First-principles data

| crystal | space group | case | functional | result |
|---|---|---|---|---|
| B6As5Sb | Cm | (001) in-plane biaxial strain of -1% | GLLB-SC | calculated energy band gap 1.14 eV |
| SbAlPAs | I41md | - | r2SCAN | R(589 nm) 64.79 %; refractive index n (λ = 589 nm) 3.505; extinction coefficient κ (λ = 589 nm) 4.419; refractive index n (λ = 193 nm) 1.264; extinction coefficient κ (λ = 193 nm) 2.477 |